{"formula": "Ge2Si", "sg": "Imm2", "case": "at 4 GPa", "xc": "GGA-PBE", "remark": "doubtful", "electron band mass [mₑ]": 0.26}
{"formula": "SnGe6SeTe6", "sg": "No. 8", "case": "+1.5% [100] uniaxial strain", "xc": "GGA-PBE", "electron band mass [mₑ]": 0.26}
{"formula": "ordered Ge0.5Si0.5O2", "sg": "No. 9", "xc": "BLYP", "electron band mass [mₑ]": 0.53}
{"formula": "tetragonal BiOCl", "sg": "P4/nmm", "xc": "DFT-LDA", "electron band mass [mₑ]": 0.34}
{"formula": "Zr3HfO8", "sg": "P4/mmm", "xc": "r²SCAN", "electron band mass [mₑ]": 0.91}
{"formula": "YSc2AlN4", "sg": "I4/mmm", "xc": "GGA-PBEsol", "remark": "doubtful: the gap is so narrow that the bands may be inverted", "electron band mass [mₑ]": 0.22}
{"formula": "Cd3ZnSe4", "sg": "P21", "case": "+1.5% uniaxial strain along [001], other dimensions held", "xc": "GGA-PBEsol", "electron band mass [mₑ]": 0.06}
{"formula": "rocksalt LiF", "case": "+0.8% [001] uniaxial strain", "xc": "GGA-PBEsol", "remark": "doubtful", "electron band mass [mₑ]": 0.89}
{"formula": "rutile SnO2", "sg": "P42/mnm", "case": "+0.5% biaxial strain in the (001) plane", "xc": "GGA-PBE", "electron band mass [mₑ]": 0.16, "measured": "unstrained SnO2 (P42/mnm): electron mass = 0.3 m_e (density-of-states)"}
{"formula": "rutile TiO2", "sg": "P42/mnm", "case": "+1.5% biaxial strain in the (001) plane", "xc": "GFN1-xTB (tight binding)", "electron band mass [mₑ]": 1.18, "measured": "unstrained TiO2 (anatase, I41/amd): electron mass = 1 m_e (smallest effective mass, slightly oxygen-deficient)"}
{"formula": "BiCs", "sg": "No. 14", "case": "strained +2.25% in shear between [001] and [010]", "xc": "GGA-PBE", "electron band mass [mₑ]": 0.53}
{"formula": "ordered ZnS0.5Se0.5", "sg": "No. 8", "case": "strained +5.4% in shear between [001] and [010]", "xc": "DFT-LDA", "electron band mass [mₑ]": 0.13}
{"formula": "Al2ZnO4 spinel", "sg": "No. 227", "case": "-2.4% (001) biaxial strain, out-of-plane dimension fixed", "xc": "GGA-PBE", "remark": "doubtful: the differences between the cells may be largely numerical noise or rounding", "electron band mass [mₑ]": 0.36}
{"formula": "Ge2Sb2S5", "sg": "No. 164", "xc": "DFT-LDA", "electron band mass [mₑ]": 0.20}
{"formula": "SnCa3Cl8", "sg": "No. 156", "xc": "vdW-DF-cx", "electron band mass [mₑ]": 0.63}
{"formula": "ordered AlSe0.625S0.375", "sg": "No. 6", "case": "+0.8% (001) biaxial strain", "xc": "GLLB-SC", "remark": "doubtful", "electron band mass [mₑ]": 0.50}